Calculated properties

Q: What does HISS give for near-interface O vacancy in HfSiO4/Si(001) (2.7 Å into the amorphous HfSiO4 from interface 1, the upper (001) face of Si against HfSiO4, total charge 0, reaction: the O vacancy + H2 → 2 H on its cations) (remark: one path at one site in one model; an end point may not be fully relaxed; more than one step, with one saddle converged; not checked against measurements)?
A: The forward barrier is 0.74 eV.

Q: What does RPBE give for a near-interfacial Si DB (back bonds to 2 O and 1 Si) in the SiO2/Si0.75Ge0.25(110) structure with Si0.75Ge0.25 constrained in-plane to the Si lattice (1.4 Å into the amorphous SiO2 from interface 1, total charge 0, reaction: Si• + H2S → Si-SH + H) (remark: one path at one site in one model; the bonds that change differ from those named; the released atom ends up bonded, not free; may include a change elsewhere in the stack; not checked against measurements)?
A: The forward barrier is 0.13 eV, the reverse barrier is 1.42 eV and the reaction energy (final less initial state) is -1.29 eV.

Task: estimate the RPBE result for an As dangling bond with one As, one Ga and one In back-bond near the Al2O3/As-terminated In0.5Ga0.5As(001) interface (1.3 Å into the In0.5Ga0.5As from interface 1, the upper As-terminated (001) face of In0.5Ga0.5As against Al2O3, total charge 0, reaction: among the atoms of As• + HCl, a step that breaks Al-O and Cl-H and forms As-H, Al-Cl, O-Al, O-Al, Al-O and Al-Cl) (remark: one path at one site in one model; a more direct path may be much lower; may include a change elsewhere in the stack; the start is hardly a minimum; not checked against measurements).
Answer: forward barrier 0.01 eV

Task: estimate the r2SCAN+rVV10 result for an O vacancy near the interface of SiO2 on Si(110) (0.7 Å into the amorphous SiO2 from interface 1, total charge 0, reaction: Si-Si + H2 → Si-H + H-Si) (remark: one path at one site in one model; may include a change elsewhere in the stack; not checked against measurements).
Answer: forward barrier 1.55 eV, reverse barrier 2.33 eV and reaction energy (final less initial state) -0.78 eV

Task: estimate the HISS result for a regular As-As bond near the Al2O3/As-terminated GaAs(001) interface (1.5 Å into the GaAs from interface 2, the lower As-terminated (001) face of GaAs against Al2O3, total charge +1, reaction: among the atoms of As-H-As, a step that breaks As-H, As-As and O-Al and forms As-As, As-Al and O-H) (remark: one path at one site in one model; a more direct path may be much lower; an end point may not be fully relaxed; more than one step, with one saddle converged; not checked against measurements).
Answer: forward barrier 2.78 eV

Q: What does HSE give for an In dangling bond (backed by two As and two O) near the Al2O3/In-terminated InAs(001) interface (1.0 Å into the InAs from interface 1, the upper cation-terminated (001) face of InAs against Al2O3, total charge +1, reaction: In-H + H in a bond of the channel → bare In + H2) (remark: one path at one site in one model; the bonds that change differ from those named; not checked against measurements)?
A: The forward barrier is 0.66 eV, the reverse barrier is 1.64 eV and the reaction energy (final less initial state) is -0.97 eV.

Task: estimate the r2SCAN+rVV10 result for an O vacancy near the interface of SiO2 on the (0001) and (000-1) faces of 4H-SiC (1.2 Å into the amorphous SiO2 from interface 2, the C face, (000-1), of 4H-SiC against SiO2, total charge 0, reaction: among the atoms of Si-Si + H2, a step that breaks H-H and forms Si-H and Si-H) (remark: one path at one site in one model; a more direct path may be much lower; not checked against measurements).
Answer: forward barrier 0.83 eV and reverse barrier 2.81 eV

Task: estimate the r²SCAN result for an As DB with three Ga back bonds near the HfO2/(110) GaAs interface (1.2 Å into the GaAs from interface 2, the lower (110) face of GaAs against HfO2, total charge 0, reaction: As• + H2O → As-OH + H) (remark: one path at one site in one model; the released atom ends up bonded, not free; an end point may not be fully relaxed; more than one step, with one saddle converged; the path dips below its start; not checked against measurements).
Answer: forward barrier 2.02 eV

Task: estimate the HSE result for an N dangling bond bonded to two Al and one Ga, close to the interface of SiO2 on polar Al0.25Ga0.75N faces (0.8 Å into the Al0.25Ga0.75N from interface 2, the N face, (000-1), of Al0.25Ga0.75N against SiO2, total charge 0, reaction: N-H → bare N + H on a nearby anion) (remark: one path at one site in one model; not checked against measurements).
Answer: forward barrier 1.12 eV

Q: What does HSE give for near-interface O vacancy in Si4O5N2/Si(001) (4.7 Å into the amorphous Si4O5N2 from interface 1, total charge 0, reaction: among the atoms of Si-Si + HF, a step that breaks F-H and forms Si-H and Si-F) (remark: one path at one site in one model; a more direct path may be much lower; the start is hardly a minimum; the reactants have a lower arrangement; not checked against measurements)?
A: The forward barrier is 0.00 eV.

Task: estimate the r²SCAN result for a near-interface Ge dangling bond backed by three Ge, GeO2 on Ge(001) (1.5 Å into the Ge from interface 2, total charge 0, reaction: Ge-H → H in one of that atom's back bonds) (remark: one path at one site in one model; not checked against measurements).
Answer: forward barrier 1.39 eV, reverse barrier 0.26 eV and reaction energy (final less initial state) 1.13 eV

Q: What does HISS give for a regular Si–O bond near the SiO2/Si0.5Ge0.5(001) interface, with the Si0.5Ge0.5 strained to Si (0.8 Å into the amorphous SiO2 from interface 1, total charge 0, reaction: among the atoms of Si-O + H2O, a step that breaks O-H and forms Si-O, Si-O and O-H) (remark: one path at one site in one model; a more direct path may be much lower; not checked against measurements)?
A: The forward barrier is 2.33 eV and the reverse barrier is 0.87 eV.

Q: What does HSE give for oxygen vacancy (V_O) close to the interface between amorphous La2O3 and amorphous SiO2 (0.8 Å into the amorphous La2O3 from interface 2, total charge +1, reaction: H in the O vacancy → the vacancy + H on a nearby anion) (remark: one path at one site in one model; not checked against measurements)?
A: The forward barrier is 1.47 eV, the reverse barrier is 0.53 eV and the reaction energy (final less initial state) is 0.94 eV.

Q: What does HISS give for an O vacancy near the interface of Al2O3 on In-terminated InP(001) (2.5 Å into the amorphous Al2O3 from interface 1, the upper cation-terminated (001) face of InP against Al2O3, total charge +1, reaction: H in the O vacancy → the vacancy + H on a nearby anion) (remark: one path at one site in one model; not checked against measurements)?
A: The forward barrier is 1.81 eV, the reverse barrier is 0.42 eV and the reaction energy (final less initial state) is 1.39 eV.

Task: estimate the r²SCAN result for a native N atom near the interface of Si3N4 on Si(001) (2.3 Å into the amorphous Si3N4 from interface 2, total charge +1, reaction: H in a bond of the channel → H on the interface's N) (remark: one path at one site in one model; not checked against measurements).
Answer: forward barrier 2.16 eV, reverse barrier 1.85 eV and reaction energy (final less initial state) 0.31 eV

Q: What does RPBE give for a near-interface Ge dangling bond backed by three Ge, Al2O3 on Ge(001) (0.7 Å into the Ge from interface 1, the upper (001) face of Ge against Al2O3, total charge 0, reaction: Ge-H → bare Ge + H on a nearby anion) (remark: one path at one site in one model; not checked against measurements)?
A: The forward barrier is 0.00 eV, the reverse barrier is 1.29 eV and the reaction energy (final less initial state) is -1.29 eV.